Computed values

cesium hexachloroantimonate [R-3, rhombohedral] | r2SCAN | heat of formation -1.3 eV atom⁻¹
Cd5ZnSe4Te2 [Cm, monoclinic] | HSE06 | heat of formation -0.7 eV atom⁻¹
Y4InGaN6 [P2/m, monoclinic] | TPSSh | computed band-gap energy 1.8 eV
Rb2NbSeCl5 [I4mm, tetragonal], under 2 GPa | r²SCAN+D3(BJ) | computed band-gap energy 1.6 eV
HfV4W [F-43m, cubic] | r2SCAN | DOS within ~0.2 eV of E_F 1.597 states/eV per atom | intraband plasma frequency ω_p (isotropic average) 2.609 eV | ⟨ρλ⟩ (orientational average) 10.82 10⁻¹⁶ Ω m²
antiperovskite Mg3NBi, under 15 GPa | PBEsol | mean atomic volume 15 Å^3/atom
Y2SnS [R-3m, rhombohedral], lattice fixed to that of Y2GeS | HSEsol | lowest zone-center optical phonon frequency (negative if imaginary) 147.7 cm^-1
NbTaWMo [Pmmm, orthorhombic] | r2SCAN (remark: without LO-TO splitting) | highest-frequency Γ mode without LO–TO splitting 252 cm^-1
Mg2PtZn3 [R-3m, rhombohedral] | PBEsol | C33 224.1 GPa | C44 70.05 GPa | Poisson's ratio (Voigt–Reuss–Hill average) 0.249 | polycrystalline P-wave velocity 4.924 km s⁻¹ | shear sound speed (polycrystalline) 2.846 km s⁻¹ | Debye temperature (elastic) 375.4 K
Mg2Hg2SeTe3 [P-4m2, tetragonal] | r2SCAN | heat of formation -0.6 eV atom⁻¹
cubic spinel cadmium indate, uniaxial strain ∥ [001]: +1%, transverse dimensions constant | PET-OMat-S (machine-learned potential) | lowest zone-center optical phonon frequency (negative if imaginary) 81.45 cm^-1
Na2YSbTe4 [P2/m, monoclinic] | HSE06 | computed lowest direct band-gap energy E_dir 1.712 eV